{"formula": "RuAl(110)/Pca2_1-Hf0.5Zr0.5O2(001)/RuAl(110) heterostructure under short-circuit boundary conditions", "case": "4 cation planes thick, ordered alloy, CsCl-type RuAl strained to fit the film, abrupt single-domain model, polarization counted from cubic fluorite, at the interface that the polarization points away from", "xc": "r²SCAN+rVV10", "remark": "not checked against measurements", "number of contacts per unit area between film Zr and electrode Al atoms [per nm²]": 2.5, "shortest distance from a film zirconium atom to an electrode aluminum atom [angstrom]": 2.97, "mean separation of film Zr and electrode Al atoms in contact across the interface [angstrom]": 2.98, "number of contacts per unit area between film Hf and electrode Al atoms [per nm²]": 5.0, "shortest distance from a film hafnium atom to an electrode aluminum atom [angstrom]": 3.06, "mean separation of film Hf and electrode Al atoms in contact across the interface [angstrom]": 3.23}